{"compound": "AgRaSF", "space_group": "P4/nmm", "system": "uniaxial strain ε = +1.5% along [001]", "method": "DFT-PBEsol", "average electron effective mass [m₀]": 0.26}
{"compound": "Ge₄RuP₄", "space_group": "P1", "method": "MVS", "remark": "doubtful", "average electron effective mass [m₀]": 0.27}
{"compound": "BiNO₂F₆", "space_group": "Cmmm", "method": "DFT (LDA)", "remark": "doubtful: it relaxed to a cell whose proportions differ from the given one's by over 8%", "average electron effective mass [m₀]": 0.68}
{"compound": "SrBiO3", "space_group": "P21/c", "system": "+3% biaxial strain in the (010) plane", "method": "DFT-PBEsol", "average electron effective mass [m₀]": 0.39}
{"compound": "Cd₄GeSiO₈", "space_group": "P2/m", "method": "DFT (LDA)", "average electron effective mass [m₀]": 0.17}
{"compound": "AlGa₂YN₄", "space_group": "C2/m", "method": "DFT-PBEsol", "average electron effective mass [m₀]": 0.34}
{"compound": "RbCsP₂O₅", "space_group": "P1", "method": "WC", "remark": "doubtful", "average electron effective mass [m₀]": 3.03}
{"compound": "Ta₂La₃N₅O₂", "space_group": "I4/mmm", "method": "EV93", "average electron effective mass [m₀]": 0.19}
{"compound": "zinc-blende GaN", "space_group": "F-43m", "system": "-0.8% uniaxial strain along [110]", "method": "GLLB-SC", "average electron effective mass [m₀]": 0.18, "experiment": "unstrained GaN (zincblende, F-43m): electron mass = 0.15 m_e"}
{"compound": "C₈H₆N₂O₂Se₄", "space_group": "P1̄", "method": "optB88-vdW", "remark": "doubtful", "average electron effective mass [m₀]": 0.63}
{"compound": "FeSi-type RuSi", "space_group": "P2₁3", "method": "DFT-PBEsol", "remark": "doubtful: the gap is so narrow that the bands may be inverted", "average electron effective mass [m₀]": 0.93}
{"compound": "Sn₂TiSSe₅", "space_group": "P3m1", "system": "constrained to the HfSn₂SSe₅ lattice", "method": "SCAN", "average electron effective mass [m₀]": 0.44}